Calculated properties

Within optB88-vdW, CaCuAuSn2 (No. 13) (2 + 2 superlattice) (remark: doubtful: it includes the strain energy of another functional's geometry) is found to have a formation energy per atom of -0.33 eV per atom.

Mg3Cd3Se2Te4 (No. 8) was studied in PET-OMat-S (machine-learned potential), where its formation energy per atom equals -0.76 eV per atom.

Within HSE06, CoPdPt6Si2Ge2 (No. 6) (1 + 1 superlattice) is found to have a formation energy per atom of -0.57 eV per atom.

Within r2SCAN, RhAuCd4 (No. 123) is found to have a formation energy per atom of -0.11 eV per atom.

Within MACE-MPA-0 (machine-learned potential), CaNi2GeSi (P4/nmm) is found to have a formation energy per atom of -0.58 eV per atom.

Within MS1, HfZrNi2Si2Ge2 (No. 25) (1 + 1 superlattice) (remark: doubtful: it includes the strain energy of another functional's geometry) is found to have a formation energy per atom of -0.56 eV per atom.

Within optPBE-vdW, Cu3Au-type Ni3Mn (remark: doubtful: it includes the strain energy of another functional's geometry) is found to have a formation energy per atom of -0.09 eV per atom.

Within HSE06+D3(BJ), a two-dimensional crystal of InSb2Te4 (remark: doubtful: it includes the strain energy of another functional's geometry) is found to have a formation energy per atom of -0.06 eV per atom.

V2GaC (P63/mmc) was studied in SCAN (remark: doubtful: it includes the strain energy of another functional's geometry), where its formation energy per atom equals -0.59 eV per atom.

Within r2SCAN+D3(BJ), CuHg2BSe2S2 (No. 5) (1 + 1 superlattice) (remark: doubtful: it includes the strain energy of another functional's geometry) is found to have a formation energy per atom of -0.30 eV per atom.

Cr2HfZrTa2C6 (No. 31) (2 + 2 superlattice) was studied in optPBE-vdW (remark: not the ground state; doubtful: it includes the strain energy of another functional's geometry), where its formation energy per atom equals -0.47 eV per atom.

Within rMS-RPBEl, Co2Cu2NiAg (No. 38) (1 + 1 superlattice) (remark: doubtful: it includes the strain energy of another functional's geometry) is found to have a formation energy per atom of 0.24 eV per atom.